[optB88-vdW on rev-vdW-DF2 geometries] pristine W(110), ordered monolayer of the carboxylic acid C8H8O2 (R-COOH → RCOO* + ½ H2, R = benzyl) (remark: not checked against measurements; a small difference, which magnifies errors): differential reaction energy per molecule from 3.54 to 4.04 molecules/nm² (negative = favorable) = -2.4 eV
[rev-vdW-DF2] the reaction HCOOH* → HCO* + OH* on Ir(111) precovered with 2.9 PF3 per nm², 1.03 nm² cell: C–O distance in the transition state, breaking bond = 1.97 Å, ν_imag of the transition state (magnitude, slab frozen) = 241 cm-1, q_ads(TS), net Bader charge = -0.58 e, ZPE difference between transition state and initial state = -0.04 eV
[r²SCAN+rVV10 with HSE06 band edges + a hydrogenic model with r²SCAN's band mass] α-Bi2Se3, interstitial zinc atom (Zn_i), in the growth that favours it most, with chemical potentials relative to the elements of -0.93 eV for Zn (remark: a lower state may be missing; not checked against measurements): formation energy E_f of the defect with charge +1 for a Fermi level at the top of the valence band = 0.25 eV, formation energy E_f of the defect with charge 0 for a Fermi level at the top of the valence band = 1.06 eV
[r²SCAN] amorphous mixed oxide of indium, gallium and zinc in the atomic proportions 3:1:1, In atom (neighbours O at 2.08, 2.13, 2.19 and 2.20 Å; nearest metal Ga at 3.05 Å; 1.87 Å from the defect) with the most spin in its sphere at an O vacancy holding one H (charge 0; as H on metal; the missing O was bonded to 2 In and 1 Zn; nearest metals In at 1.9 Å, Zn at 2.0 Å, In at 2.5 Å, Ga at 3.3 Å and In at 3.5 Å) (remark: a learned potential made the glass; it may ionize in a larger cell; this form is never the stable one in HSE06): spin-up minus spin-down s-electron count in the atomic PAW sphere = 0.117 electrons, spin-up minus spin-down p occupancy of the atom's PAW sphere = 0.094 electrons, net spin of d character in the atom's projector augmented-wave sphere = 0.003 electrons
[PBEsol ΔSCF on r²SCAN geometries] monoclinic HfO2 (space group P21/c), S on O's site next to Y on Hf's site, charge +1, on the O site with 3 Hf at 2.04 to 2.14 Å, atom: Y with 6 O at 2.12 to 2.32 Å and 1 S at 2.71 Å, part of the defect (remark: such values missed their lab check, which had only other elements): ΔE_B(Y 3d) relative to Y_Hf (q = -1) = 0.74 eV
[optB88-vdW on rev-vdW-DF2 geometries] pristine Cu(110), ordered monolayer of the carboxylic acid C5H10O2 (R-COOH → RCOO* + ½ H2, R = butyl) (remark: not checked against measurements; a thicker slab binds a little more weakly; a small difference, which magnifies errors): differential reaction energy per molecule from 3.72 to 4.46 molecules/nm² (negative = favorable) = -1.9 eV, differential reaction energy per molecule from 4.46 to 5.58 molecules/nm² (negative = favorable) = -1.4 eV
[HSE] cristobalite-like GeSe2 (space group I-42d, #122), substitutional boron impurity at the selenium site (B_Se) (remark: a charge may not be stable): zero-phonon energy for hole capture at a centre of charge -2 = 2.01 eV, lattice relaxation energy for hole capture by the -2 charge state = 0.57 eV, PL peak position for radiative hole capture by the -2 charge state = 1.43 eV, luminescence band width at room temperature for capture of a hole by the defect with charge -2 = 0.41 eV
[rev-vdW-DF2] MoI adsorbed on Mo/Si-terminated tetragonal MoSi2(110): shortest interfacial Mo–Si bond, adsorbate Mo to surface Si = 2.32 Å, shortest molybdenum-molybdenum bond from adsorbate to surface = 2.49 Å, shortest interfacial I–Mo bond, adsorbate I to surface Mo = 2.89 Å, intramolecular Mo–I bond length of the adsorbed species = 2.82 Å
[CCSD(T) with measured sublimation enthalpies] PtF6(g) + 3/2 CH3OH(g) → Pt(s) + 3/2 CO(g) + 6 HF(g): heat of reaction at 298 K (ΔH) = -10.12 eV
[r²SCAN] wurtzite ZnO with Cd on 25% of the cation sites, (0001) film at 0% biaxial strain, one quasi-random Zn36Cd12O48 cell (remark: the same calculation in HSE06 missed its lab check): calculated electronic band gap (counting any defect levels) = 0.81 eV
[HSE06 on r²SCAN geometries] Cd-substituted 3C-SiC (F-43m) at a doping level of 3.0×10²¹ atoms/cm³ (6.25% of Si lattice positions), periodic array of neutral dopants, at the undoped r2SCAN lattice, no spin-orbit coupling (remark: not checked against measurements; unreliable, as the coarse k-mesh may polarize the carriers falsely; its carriers are neither clearly free nor bound): magnetic moment per dopant atom = 2 μ_B, local magnetic moment of Cd = 0.20 μ_B, magnetic moment on the atoms neighboring Cd = 0.72 μ_B
[r²SCAN] W substituting for Al at the Σ3 (111)[1-10] symmetric tilt grain boundary in CsCl-type RuAl, 1.62 solute atoms per nm² (remark: not checked against measurements; the solute's site lies off the boundary plane): E_seg at the most stable site vs. the same site type in bulk RuAl (negative if bound) = 0.69 eV
[GGA-PBEsol] α-cristobalite SiO2(101) with a single-silanol density of 4.9 nm⁻², band of the Si-O stretch of O bonded to Mo and Si (mixed with the Mo-O stretch of O bonded to Mo and Si; one mode per cell) at the reacting site after the step O-MoCl3(OH)* + H2O → O-MoCl2(OH)2* + HCl (earlier: MoCl5 binds at O-H and loses Cl as HCl, then H2O replaces the grafted group's Cl with OH, releasing HCl), 1.6 nm² cell (remark: such values missed their lab check in r2SCAN+rVV10; the product may have lower forms): band position (harmonic approximation) = 972 cm-1
[ωB97M-V/C-PCM//B3LYP-D4] aqueous cleavage of the Si-N bond of SiCl(OH)2-NHSiH3 (a cluster model of nitride with leftover Cl) by F⁻ with NH4⁺, 3 further explicit waters, etchant at 1 mol/L, its parts already together, associative path (remark: this method missed its lab check): ΔG of the reactant complex vs. separated reactants (25 °C) = 5.8 kJ/mol, Gibbs free energy change at 25 °C from the separated reactants to transition state 1 (Si-F bond-forming step) = 27.4 kJ/mol, ΔG of the first intermediate (adduct) vs. separated reactants at 25 °C = -18.9 kJ/mol, G_rel of the 2nd TS (H transfer, 25 °C, reference: reactants at infinite separation) = 46.5 kJ/mol, ΔG of the second intermediate vs. separated reactants (adduct, 25 °C) = 7.1 kJ/mol, G_rel of the 3rd TS (H transfer, T = 25 °C, zero at separated reactants) = 15.3 kJ/mol
[LAK on r²SCAN geometries] amorphous ternary oxide containing indium and zinc in a mole ratio of 5 to 1, O atom (bonded to 3 In; 3.30 Å from the defect) at interstitial H (charge +1; as a hydroxyl; nearest metals In at 2.7 Å, Zn at 2.7 Å, In at 2.8 Å, In at 2.9 Å and In at 3.2 Å) (remark: such values missed their lab check; a learned potential made the glass; includes a lasting rearrangement of the glass): ¹⁷O quadrupolar coupling constant C_Q = 4.35 MHz
[PW6B95-D3(BJ)//ωB97X-D3(BJ)] gas-phase abstraction Ir(MeCp)(chd) + Cl → Ir(cyclo[CH2CHCHCHCHCH])(MeCp) + HCl, chd: 1,3-cyclohexadiene (remark: the same calculation in ωB97M-V missed its lab check on transition metals' reaction enthalpies): enthalpy change of the reaction at 298 K = -62.9 kJ/mol
[r²SCAN+rVV10//rev-vdW-DF2] the reaction MoO2Cl2* → MoO2Cl* + Cl* on Si-terminated Mo3Si(110) precovered with 7.4 CH3 per nm², 1.35 nm² cell (remark: the same calculation in rev-vdW-DF2 missed its lab check on clean surfaces' barriers; the surface itself rearranges; the layer rearranges into a higher form than its reference, and a lower one may exist; the layer has a lower arrangement that the search missed; the saddle has no imaginary mode on a rigid slab): activation barrier relative to the adsorbed reactant = 0.84 eV
[r²SCAN on HSE06 geometries] wurtzite GaN (space group P63mc, #186), zinc–boron complex (Zn_Ga–B_Ga), charge 0, spin 1/2, about C1 symmetry, nucleus: B with 3 N at 1.49 to 1.55 Å, part of the defect, 2.78 Å from the atom with the most spin (remark: in a test radical the isotropic part was over 25% off the all-electron value): isotropic component of the boron-11 hyperfine interaction = -1.23 MHz, A_dip(¹¹B) (A∥ = A_iso + 2A_dip) = 0.43 MHz
[DD-RSH-CAM] zinc-blende AlAs, substitutional rhenium impurity at the aluminum site (Re_Al): upper limit of the stable charge-state range = 2 e, lowest stable defect charge state = -1 e
[HSE06 on r²SCAN+rVV10 geometries] scandium and hydrogen co-doped monoclinic ZrO2 (P21/c) with cation-site and anion-site dopant fractions of 6.25% and 3.12% respectively, stress-free, one quasi-random Zr30Sc2O62H2 cell (remark: not checked against measurements): energy difference from the polar Pca2_1 phase, E − E(Pca2_1) = -68.4 meV per formula unit
[binary-encounter-Bethe (BEB) theory on G0W0 levels//ωB97X-D3(BJ)] gaseous WI, name: tungsten monoiodide (remark: not checked against measurements): peak value of the total electron ionisation cross-section Q_ion = 13.2 Å², incident electron energy at maximum ionization cross section = 52 eV
[HSE06 on r²SCAN geometries] amorphous Ga-Zn oxide (Ga:Zn = 5:1), Zn atom (bonded to 4 O; 2.76 Å from the defect) at two interstitial H from a split H2 (charge 0; as one H on metal and a hydroxyl; the metals nearest to either H are Ga at 1.6 Å, Ga at 2.4 Å, Ga at 2.5 Å, Zn at 2.8 Å and Ga at 3.0 Å) (remark: such values missed their lab check; a learned potential made the glass; the sign means little, as η is near 1): ⁶⁷Zn quadrupolar coupling constant C_Q = -12.9 MHz
[HSE06 ΔSCF] o-phase Hf0.5Zr0.5O2(100) on an amorphous SiO2 layer, Hf atom (bonded to 6 O at 1.93 to 2.52 Å; 2.4 Å from the defect's centre; 1.4 Å into the orthorhombic Hf0.5Zr0.5O2 from the interface) at an O vacancy (charge +2; 0.4 Å into the orthorhombic Hf0.5Zr0.5O2 from the interface) in a stack (remark: atoms' shifts narrowly missed their lab check; one small model of the interface; the alloy is an ordered stand-in; the frozen core made Hf's shifts 21% too large in test molecules; not converged with the cell's size): Hf 4f core-level binding energy shift, referenced to the mean line inside orthorhombic Hf0.5Zr0.5O2 without the defect = 0.19 eV
[PBEsol (partly with r²SCAN force constants) + T-matrix and Boltzmann transport] zinc-blende ZnTe, substitutional germanium impurity at the tellurium site (Ge_Te), charge -2, no free-carrier scattering, 1e20 defects/cm³, 300 K, relaxation-time approximation (remark: the same calculation in r2SCAN missed its lab check on dopants that give free carriers; the defect's scattering is probably a little low; the change in the bonds probably reaches beyond the atoms calculated): phonon frequency at 50% cumulative lattice thermal conductivity = 0.88 THz, phonon mean free path Λ corresponding to a normalized cumulative thermal conductivity of 50% = 530 nm
[r²SCAN] bixbyite In2O3 (space group Ia-3), Cd on In's site, on the In site with 6 O neighbours at a mean 2.19 Å, net spin 1 μB at charge 0 and 0 μB at charge -1 (remark: the host also self-traps holes; from an extrapolated curve; such barriers missed their lab check, and real ones can be far lower): classical activation energy for hole capture at charge -1, from the CC diagram = 0.01 eV, Marcus barrier for hole capture in charge state -1 = 0.00 eV
[GGA-PBEsol] wurtzite AlN with 16.7% Ga and 16.7% Gd on the cation sublattice, stress-free, one quasi-random Al32Ga8Gd8N48 cell, uniform polarization reversal through the layered hexagonal structure: ½ΔP on switching, c-axis component = 120.5 μC/cm2
[r²SCAN] C (space group Fd-3m), In on C's site, net spin 2 μB at charge +1 and 1 μB at charge 0 (remark: such values missed their lab check): structural relaxation energy of the q = +1 state from the atomic positions of the q = 0 state = 0.10 eV, dimensionless Huang–Rhys coupling constant S for the defect relaxing in charge state +1 from its charge 0 geometry = 1.3, effective phonon frequency ħΩ for charge state +1 in the +1/0 configuration coordinate diagram = 76 meV, structural relaxation energy of the q = 0 state from the atomic positions of the q = +1 state = 0.10 eV, dimensionless Huang–Rhys coupling constant S for the defect relaxing in charge state 0 from its charge +1 geometry = 1.3, effective phonon frequency ħΩ for charge state 0 in the +1/0 configuration coordinate diagram = 78 meV
[LAK on r²SCAN geometries] amorphous mixed oxide of indium, gallium and zinc in the atomic proportions 2:1:3, Zn atom (bonded to 4 O; 3.22 Å from the defect) at an O vacancy holding one H (charge -1; as H on metal; the missing O was bonded to 2 In and 2 Zn; nearest metals Zn at 1.5 Å, In at 1.7 Å, Zn at 2.1 Å, In at 2.5 Å and In at 3.5 Å) (remark: such values missed their lab check; a learned potential made the glass; it may ionize in a larger cell; metals trap two of the electrons, and in HSE06 such forms are almost never as stable as charge +1): ⁶⁷Zn quadrupolar coupling constant C_Q = 25.5 MHz
[HSE] near-interface N dangling bond back-bonded to two Si for Si3N4 on polar GaN faces, 5.3 Å into the amorphous Si3N4 from interface 1, the Ga face, (0001), of GaN against Si3N4 (remark: one site in one model; shallow levels aren't counted): stable charge state q at E_F = E_V (GaN) = 1 e, lowest-energy charge state with the Fermi level at the GaN CBM = -1 e
[r²SCAN+rVV10] dimerized Ge(100)-(2×1) with one terminal Ge-H bond per dimer atom, etch step (*Ge)2(*GeH)GeF + HF(g) + NH3(g) → (*Ge)2GeF2 + *GeH2 + NH3(g) (HF breaking the Ge-Ge dimer bond, with NH3 as the proton's relay), 1.28 nm² cell (remark: this method missed its lab check on barriers): activation energy from the adsorbed state = 0.84 eV, maximum energy increase from any state to any later state along the reaction path, counting desorption = 0.84 eV
[transition-state theory on rev-vdW-DF2//r²SCAN+rVV10] clean Si(001)-2×1, strained by +1.5% in its plane, reaction Ge2H6(g) → GeH3* + GeH3* (dissociative adsorption; the two halves go to facing atoms of two dimer rows) at whichever two nearby dimer atoms give the lowest path (bare Si and bare Si), 2.44 nm² cell (remark: r2SCAN+rVV10 missed its lab check on barriers; a barrierless path may exist; a spin crossing wasn't calculated; the path was followed in a higher electronic state): lg(k/s⁻¹), adsorbed state → TS, at 400 °C = 8.1, lg(k/s⁻¹), adsorbed state → TS, at 600 °C = 9.2
[RPBE] single Pb atom adsorbed on Ni(111) (remark: the same calculation in r2SCAN+rVV10 missed its lab check on barriers): lowest hopping diffusion barrier = 0.040 eV